Simulation summary

[DFT (r2SCAN)] Ag11AuSn4 in Pmmm, middle pair: density of states within about 0.4 eV of the Fermi level = 0.276 states/eV per atom, interaction energy of the pair (negative for attraction) = -0.018 eV
[OFR2] Ni2H in P-3m1, neutral Ni vacancy, 27-atom cell: density of states within about 0.4 eV of the Fermi level = 1.242 states/eV per atom, spin polarisation near the Fermi level = -25.11 %, largest spin moment on one atom = 0.284 μB
[OFR2] P2W in Cmc2_1, no. 36, Te substituting for P (4-fold site), 1 in every 24 substituted: density of states within about 0.4 eV of the Fermi level = 0.195 states/eV per atom
[DFT (r2SCAN)] CuIr2Ni in Pmm2, no. 25: density of states within about 0.4 eV of the Fermi level = 1.093 states/eV per atom, energy of mixing from IrNi and IrCu in the Pmmn structure = 10.84 meV/atom
[DFT (r2SCAN)] NiPt4Si3Sr2 in P-4m2, no. 115, neutral antisite Pt on the Si sublattice (4-fold site), 30-atom simulation cell: density of states within about 0.4 eV of the Fermi level = 0.562 states/eV per atom
[BEEF-vdW] Ba2O6RuTi in I4/mmm, no. 139: density of states within about 0.4 eV of the Fermi level = 0.276 states/eV per atom, spin polarisation near the Fermi level = -67.64 %, largest spin moment on one atom = 1.359 μB
[rev-vdW-DF2] PdSc3Sn2 in P4/mmm, no. 123: density of states within about 0.4 eV of the Fermi level = 0.832 states/eV per atom
[TM] CN5Ta5V in P3m1, no. 156, W substituting for vanadium, 1 in every 4 substituted: density of states within about 0.4 eV of the Fermi level = 0.238 states/eV per atom
[DFT (PBEsol)] D019 WCo3 in P63/mmc, Hf substituting for W, 1 in 6: density of states within about 0.4 eV of the Fermi level = 0.892 states/eV per atom, spin polarisation near the Fermi level = -2.79 %
[DFT-LDA] Cu4Ni2Sc in I4/mmm, no. 139, Lu substituting for Sc, 1 in every 4 substituted: density of states within about 0.4 eV of the Fermi level = 0.664 states/eV per atom
[DFT-LDA] AgMn2Se4Sn in I-42m, no. 121: density of states within about 0.4 eV of the Fermi level = 0.331 states/eV per atom, largest spin moment on one atom = 4.270 μB
[OFR2] Hf6InN in R-3, no. 148: density of states within about 0.4 eV of the Fermi level = 0.776 states/eV per atom
[LDA (VWN)] Si8Ti3W in C222, no. 21: density of states within about 0.4 eV of the Fermi level = 0.345 states/eV per atom
[hybrid DFT (HSE06)] AsGeNb in P4/nmm, no. 129: density of states within about 0.4 eV of the Fermi level = 0.210 states/eV per atom
[r2SCAN+rVV10] gray tin (Sn), substitutional Co, 1 in every 32 substituted (remark: doubtful): density of states within about 0.4 eV of the Fermi level = 0.206 states/eV per atom, spin polarisation near the Fermi level = 27.93 %, net spin moment of the cell = 2.089 μB
[MS0] MoS2Se2Ti in Pm, no. 6, I substituting for S (site 3 of 4), 25% I-doped: density of states within about 0.4 eV of the Fermi level = 0.549 states/eV per atom
[DFT (r2SCAN)] AlMn in Pm-3m, no. 221: density of states within about 0.4 eV of the Fermi level = 0.507 states/eV per atom, spin polarisation near the Fermi level = -39.37 %, largest spin moment on one atom = 3.377 μB [experimental value: AlMn (τ, P4/mmm): ordered moment = 1.94 μB (for Mn)]
[DFT (r2SCAN)] Co7Fe8Ni in Fmmm, no. 69, Ru substituting for Co (site 1 of 4), 1 in every 14 substituted: density of states within about 0.4 eV of the Fermi level = 0.569 states/eV per atom, spin polarisation near the Fermi level = -51.15 %, net spin moment of the cell = 74.89 μB, largest spin moment on one atom = 3.123 μB
[HSE03] Ge2Ta in P3_212, no. 153, Co substituting for Ge, 1 in every 18 substituted: density of states within about 0.4 eV of the Fermi level = 0.255 states/eV per atom, spin polarisation near the Fermi level = -1.91 %, net spin moment of the cell = 1.876 μB, largest spin moment on one atom = 1.931 μB
[DFT (r2SCAN)] Pd5Cu4 in I4/mmm: density of states within about 0.4 eV of the Fermi level = 0.869 states/eV per atom
[DFT (r2SCAN)] AuPd5Sr8 in I-4, no. 82, Ag substituting for Pd (site 1 of 2), 5% Ag-doped: density of states within about 0.4 eV of the Fermi level = 0.450 states/eV per atom
[PBEsol+D3] BaSr2Cu3As3 in R32: density of states within about 0.4 eV of the Fermi level = 0.249 states/eV per atom
[DFT (PBEsol)] S2Ta, As substituting for S in a sheet, 7.14% As-doped (remark: doubtful: the cells may differ in a second way, such as a distortion that only some of them made, so their differences needn't come from the stated change): density of states within about 0.4 eV of the Fermi level = 0.578 states/eV per atom
[MS-PBEl] C3N5Nb5V3 in P3m1, no. 156, Hf substituting for Nb (site 1 of 5), 20% Hf-doped: density of states within about 0.4 eV of the Fermi level = 0.558 states/eV per atom